Simulation summary

When Co5Si3 in #193 is calculated with r²SCAN, the calculated energy gap is 0.00 eV.